According to scalar-relativistic CCSD(T), a free pair of neutral aluminum and cobalt atoms (CM-frame energies, classical scattering off the repulsive wall of the lowest electronic state found) (remark: not checked against measurements; less sure, as one determinant describes the pair poorly) has a momentum-transfer cross section (at 100 eV) of 2.82 Å², a momentum-transfer cross section (at 300 eV) of 1.69 Å², a momentum-transfer cross section (at 1000 eV) of 0.811 Å² and a momentum-transfer cross section (at 3000 eV) of 0.371 Å².
At the scalar-relativistic MP2 level, a free pair of neutral magnesium and tungsten atoms (CM-frame energies, classical scattering off the repulsive wall of the lowest electronic state found) (remark: not checked against measurements; less sure, as one determinant describes the pair poorly) shows a momentum-transfer cross section (at 300 eV) of 2.25 Å², a momentum-transfer cross section (at 1000 eV) of 1.14 Å² and a momentum-transfer cross section (at 3000 eV) of 0.578 Å².
At the scalar-relativistic r²SCAN level, a free pair of neutral cadmium and tungsten atoms (CM-frame energies, classical scattering off the repulsive wall of the lowest electronic state found) (remark: not checked against measurements) shows a momentum-transfer cross section (at 100 eV) of 5.38 Å², a momentum-transfer cross section (at 300 eV) of 3.46 Å², a momentum-transfer cross section (at 1000 eV) of 2.02 Å² and a momentum-transfer cross section (at 3000 eV) of 1.14 Å².
At the scalar-relativistic CCSD(T) level, a free pair of neutral neon and zirconium atoms (CM-frame energies, classical scattering off the repulsive wall of the lowest electronic state found) (remark: not checked against measurements; less sure, as one determinant describes the pair poorly) shows a momentum-transfer cross section (at 100 eV) of 3.09 Å², a momentum-transfer cross section (at 300 eV) of 1.77 Å², a momentum-transfer cross section (at 1000 eV) of 0.897 Å² and a momentum-transfer cross section (at 3000 eV) of 0.408 Å².